{"formula": "rearranged model of F-containing a-Al2O3 with HF adsorbed at an areal density of 0.9 nm⁻²", "case": "removal of one surface atom as AlF3(g), surface unit cell of 1.11 nm²", "xc": "RPBE//r²SCAN+rVV10", "remark": "not checked against measurements; a rebuilt layer, which a real surface needn't reach; an upper bound; one patch of a glass that a learned potential made", "ΔE_rem (minimum over sites found, any ligands supplied by the surface) [eV]": 3.15}
{"formula": "interstitial C at the Σ3 (112)[1-10] symmetric tilt grain boundary in CsCl-type NiAl", "case": "2.49 solute atoms per nm²", "xc": "r²SCAN", "closest C-Ni approach [Å]": 1.85, "closest C-Al approach [Å]": 1.95, "net atomic charge of the C solute from Bader analysis [e]": -1.91, "change in grain boundary normal expansion with respect to the clean boundary [Å]": 0.14}
{"formula": "non-crystalline SiO2 with free OH at an areal density of 1.4 nm⁻²", "case": "etch step (*O)3SiF + H2O(g) → (*O)2SiF(OH) + *OH (H2O breaking the Si-O back bond), 1.45 nm² slab cell, reaction at the Si with starting bonds of 1.58 Å to F and 1.62, 1.64 and 1.66 Å to O, of which the 1.66 Å one is cleaved", "xc": "r²SCAN+rVV10", "remark": "one patch of a glass that a learned potential made; one site of one small amorphous model; the surface is metastable, as it has a lower form", "Si-O distance at the transition state (a bond that the reaction forms) [Å]": 1.76, "O-H distance at the transition state (a bond that the reaction forms) [Å]": 1.45, "scissile O–H bond length in the transition structure [Å]": 1.06, "scissile Si–O bond length in the transition structure [Å]": 2.04, "lower bound on the wavenumber of the unstable (imaginary) mode at the TS [cm⁻¹]": 594}
{"formula": "AlMo3", "sg": "Pm-3n", "case": "freestanding 0.93-nm-thick (100)-oriented thin film, slab of 7 atomic layers ending in aluminum/molybdenum planes on both sides", "xc": "r²SCAN", "remark": "this method missed its lab check on elements' work functions", "work function Φ [eV]": 4.70}
{"formula": "OH-terminated amorphous TiO2 (4.1 OH nm⁻²)", "case": "reaction Hf(MeCp)2Me(OMe) → Hf(MeCp)2(OMe)* + Me* (Hf(MeCp)2Me(OMe) = methoxo(methyl)bis(methylcyclopentadienyl)hafnium), 1.46 nm² surface unit cell", "xc": "ωB97M-V//r²SCAN+rVV10", "remark": "r2SCAN+rVV10 missed its lab check on barriers; a lower path may exist; one patch of a glass that a learned potential made; the saddle covers only part of the step", "activation barrier relative to the adsorbed state [eV]": 1.06, "transition-state level, with the zero of energy at the separated reactants [eV]": -0.69}
{"formula": "bulk CoCl2", "sg": "R-3m", "case": "etch reaction CoCl2(s) + DME(g) → CoCl2(DME)(g) (DME = 1,2-dimethoxyethane)", "xc": "ωB97M-V//r²SCAN+rVV10", "remark": "only r2SCAN+rVV10 has a lab check's verdict", "ΔE_rxn per atom removed (overall reaction) [eV]": 0.87}
{"formula": "aqueous conversion of [Ga(HO2)3(H2O)2] (trigonal bipyramidal, singlet, ligand bound by 3 O, protonated at O ×3) to [Ga(HO2)3(H2O)3] (octahedral, singlet, ligand bound by 3 O, protonated at O ×3)", "case": "balanced by liquid water; ligand, in any protonation state: peroxide", "xc": "ωB97M-V/SMD//B3LYP-D4 with 12 explicit outer waters and a learned potential's vibrations", "remark": "not checked against measurements; unsure by about 10 kJ/mol", "Gibbs energy change under standard-state conditions at 25 °C [kJ mol⁻¹]": 7.0}
{"formula": "gas-phase reaction Mn(MeCp)(CO)3 → Mn(CO)3 + MeCp", "xc": "ωB97M-V//PBE0-D3(BJ)", "remark": "not checked against measurements; unsure, as CCSD(T) disagrees; a ground state's spin is unsure", "bond strength as the dissociation enthalpy at T = 298 K [kJ mol⁻¹]": 451.3, "reaction Gibbs energy, ΔrG, at T = 298 K and p = 1 bar [kJ mol⁻¹]": 379, "reaction Gibbs energy, ΔrG, at T = 500 K and p = 1 bar [kJ mol⁻¹]": 329, "reaction Gibbs energy, ΔrG, at T = 700 K and p = 1 bar [kJ mol⁻¹]": 279}